First-principles data

At the LAK on r2SCAN geometries level, an In atom (bonded to 6 O; 2.70 Å from the defect) at interstitial H (charge -1; as a hydroxyl; nearest metals Ga at 2.4 Å, Zn at 2.7 Å, In at 2.7 Å, Ga at 2.9 Å and Ga at 3.0 Å) in amorphous InGaZnO4 (remark: such values missed their lab check, which had only other elements; a learned potential made the glass; metals trap two of the electrons, and in HSE06 such forms are almost never as stable as charge +1; includes a lasting rearrangement of the glass; the sign means little, as η is near 1) shows a quadrupole coupling C_Q of ¹¹⁵In of -129 MHz.
According to DFT-r2SCAN, an In atom (bonded to 5 O; 3.47 Å from the defect) at interstitial H (charge -1; as H on metal; nearest metals Zn at 1.7 Å, In at 1.9 Å, Zn at 2.3 Å, In at 2.7 Å and In at 3.3 Å) in non-crystalline In–Ga–Zn oxide with [In]:[Ga]:[Zn] = 3:1:1 (remark: such values missed their lab check, which had only other elements; a learned potential made the glass; usually not the lowest form at this charge; includes a lasting rearrangement of the glass) has a quadrupole coupling C_Q of ¹¹⁵In of 203 MHz and a field-gradient asymmetry η of 0.85.
According to LAK on r2SCAN geometries, an In atom (bonded to 5 O at 2.02 to 2.21 Å) in non-crystalline In–Ga–Zn oxide with [In]:[Ga]:[Zn] = 3:1:2 (defect-free, quenched sample 5) (remark: such values missed their lab check, which had only other elements; a learned potential made the glass) has a quadrupole coupling C_Q of ¹¹⁵In of 143 MHz.
At the HSE06 on r2SCAN geometries level, an In atom (bonded to 6 O; to 5 O without the defect; 2.72 Å from the defect) at interstitial H (charge +1; as a hydroxyl; nearest metals Zn at 2.2 Å, In at 2.5 Å, In at 2.6 Å, In at 2.7 Å and In at 2.9 Å) in amorphous In-Ga-Zn oxide (In:Ga:Zn = 10:1:1) (remark: such values missed their lab check, which had only other elements; a learned potential made the glass) shows a quadrupole coupling C_Q of ¹¹⁵In of -163 MHz.
At the HSE06 on r2SCAN geometries level, an In atom (bonded to 5 O; 3.75 Å from the defect) at interstitial H (charge +1; as a hydroxyl; nearest metals Zn at 2.4 Å, Zn at 2.6 Å, In at 2.6 Å, In at 2.8 Å and In at 3.0 Å) in amorphous In-Zn oxide (In:Zn = 1:1) (remark: such values missed their lab check, which had only other elements; a learned potential made the glass) shows a quadrupole coupling C_Q of ¹¹⁵In of 289 MHz.
At the HSE06 on r2SCAN geometries level, an In atom (bonded to 5 O at 2.09 to 2.18 Å) in non-crystalline In–Ga–Zn oxide with [In]:[Ga]:[Zn] = 5:1:3 (defect-free, quenched sample 3) (remark: such values missed their lab check, which had only other elements; a learned potential made the glass) shows a quadrupole coupling C_Q of ¹¹⁵In of 270 MHz.
At the r2SCAN with semicore states level, an In atom (bonded to 6 O at 2.16 to 2.32 Å) in non-crystalline In–Ga–Zn oxide with [In]:[Ga]:[Zn] = 4:1:1 (defect-free, quenched sample 4) (remark: such values missed their lab check, which had only other elements; a learned potential made the glass) shows a quadrupole coupling C_Q of ¹¹⁵In of -183 MHz.
According to HSE06 on r2SCAN geometries, an In atom (bonded to 6 O; 3.88 Å from the defect) at interstitial H (charge -1; as a hydroxyl; nearest metals Zn at 2.3 Å, Zn at 2.5 Å, Zn at 2.6 Å, In at 2.9 Å and Zn at 2.9 Å) in non-crystalline In–Ga–Zn oxide with [In]:[Ga]:[Zn] = 1:1:2 (remark: such values missed their lab check, which had only other elements; a learned potential made the glass; it may ionize in a larger cell; metals trap two of the electrons, and in HSE06 such forms are almost never as stable as charge +1; includes a lasting rearrangement of the glass) has a quadrupole coupling C_Q of ¹¹⁵In of -189 MHz.
According to DFT-r2SCAN, an In atom (bonded to 6 O at 2.10 to 2.46 Å) in amorphous In-Ga-Zn oxide (In:Ga:Zn = 2:1:2) (defect-free, quenched sample 2) (remark: such values missed their lab check, which had only other elements; a learned potential made the glass) has a quadrupole coupling C_Q of ¹¹⁵In of 276 MHz and a field-gradient asymmetry η of 0.52.
At the DFT-r2SCAN level, an In atom (bonded to 6 O; to 5 O without the defect; 2.57 Å from the defect) at interstitial H (charge +1; as a hydroxyl; nearest metals Zn at 2.4 Å, In at 2.6 Å, Zn at 2.6 Å, Ga at 2.7 Å and In at 2.8 Å) in amorphous In-Ga-Zn oxide (In:Ga:Zn = 2:1:1) (remark: such values missed their lab check, which had only other elements; a learned potential made the glass; includes a lasting rearrangement of the glass; the sign means little, as η is near 1) shows a quadrupole coupling C_Q of ¹¹⁵In of 150 MHz and a field-gradient asymmetry η of 0.94.
At the r2SCAN with semicore states level, an In atom (bonded to 6 O at 2.03 to 2.50 Å) in non-crystalline In–Ga–Zn oxide with [In]:[Ga]:[Zn] = 1:3:6 (defect-free, quenched sample 4) (remark: such values missed their lab check, which had only other elements; a learned potential made the glass) shows a quadrupole coupling C_Q of ¹¹⁵In of -398 MHz.
At the LAK on r2SCAN geometries level, an In atom (bonded to 5 O; 2.78 Å from the defect) at an O vacancy holding one H (charge -1; as H on metal; the missing O was bonded to 1 In, 1 Ga and 1 Zn; nearest metals Zn at 1.8 Å, In at 1.8 Å, In at 2.8 Å, In at 2.9 Å and Ga at 3.1 Å) in non-crystalline In–Ga–Zn oxide with [In]:[Ga]:[Zn] = 4:2:3 (remark: such values missed their lab check, which had only other elements; a learned potential made the glass; metals trap two of the electrons, and in HSE06 such forms are almost never as stable as charge +1) shows a quadrupole coupling C_Q of ¹¹⁵In of 347 MHz.
At the HSE06 on r2SCAN geometries level, an In atom (bonded to 5 O; 3.40 Å from the defect) at interstitial H (charge -1; as H on metal; nearest metals Ga at 1.6 Å, In at 2.2 Å, Zn at 2.5 Å, In at 3.4 Å and Ga at 3.5 Å) in non-crystalline In–Ga–Zn oxide with [In]:[Ga]:[Zn] = 1:1:4 (remark: such values missed their lab check, which had only other elements; a learned potential made the glass; usually not the lowest form at this charge; includes a lasting rearrangement of the glass) shows a quadrupole coupling C_Q of ¹¹⁵In of 240 MHz.
At the LAK on r2SCAN geometries level, an In atom (neighbours O at 2.11, 2.13, 2.14, 2.19 and 2.24 Å; H at 1.92 Å; nearest metal In at 3.07 Å; 1.92 Å from the defect) at interstitial H (charge -1; as H on metal; nearest metals In at 1.9 Å, In at 1.9 Å, In at 2.1 Å, In at 3.0 Å and In at 3.2 Å) in In-Zn-O in the amorphous phase (In:Zn at. ratio 5:1) (remark: such values missed their lab check, which had only other elements; a learned potential made the glass; usually not the lowest form at this charge) shows a quadrupole coupling C_Q of ¹¹⁵In of 125 MHz and a field-gradient asymmetry η of 0.55.
At the HSE06 on r2SCAN geometries level, an In atom (bonded to 6 O at 2.13 to 2.45 Å) in In-Ga-O in the amorphous phase (In:Ga at. ratio 3:1) (defect-free, quenched sample 2) (remark: such values missed their lab check, which had only other elements; a learned potential made the glass) shows a quadrupole coupling C_Q of ¹¹⁵In of -111 MHz.
According to HSE06 on r2SCAN geometries, an In atom (bonded to 5 O; 3.39 Å from the defect) at an O vacancy holding one H (charge +1; as H on metal; the missing O was bonded to 3 In; nearest metals In at 2.1 Å, In at 2.2 Å, In at 2.9 Å, In at 3.5 Å and Zn at 3.6 Å) in In-Zn-O in the amorphous phase (In:Zn at. ratio 1:5) (remark: such values missed their lab check, which had only other elements; a learned potential made the glass) has a quadrupole coupling C_Q of ¹¹⁵In of 260 MHz.
According to DFT-r2SCAN, an In atom (bonded to 5 O; 3.35 Å from the defect) at interstitial H (charge +1; as a hydroxyl; nearest metals In at 2.7 Å, In at 2.7 Å, In at 2.9 Å, Ga at 2.9 Å and In at 3.0 Å) in amorphous In-Ga oxide (In:Ga = 1:1) (remark: such values missed their lab check, which had only other elements; a learned potential made the glass) has a quadrupole coupling C_Q of ¹¹⁵In of 234 MHz and a field-gradient asymmetry η of 0.74.
According to DFT-r2SCAN, an In atom (with a share of the trapped electrons; neighbours O at 2.09, 2.25 and 2.32 Å; H at 2.21 Å; nearest metal In at 2.88 Å; 1.92 Å from the defect) at an O vacancy holding one H (charge -1; as H on metal; the missing O was bonded to 3 In; nearest metals In at 1.9 Å, In at 2.2 Å, In at 2.4 Å, In at 2.5 Å and Ga at 3.6 Å) in non-crystalline In–Ga–Zn oxide with [In]:[Ga]:[Zn] = 5:1:6 (remark: such values missed their lab check, which had only other elements; a learned potential made the glass; it may ionize in a larger cell; metals trap two of the electrons, and in HSE06 such forms are almost never as stable as charge +1; includes a lasting rearrangement of the glass) has a quadrupole coupling C_Q of ¹¹⁵In of -372 MHz and a field-gradient asymmetry η of 0.52.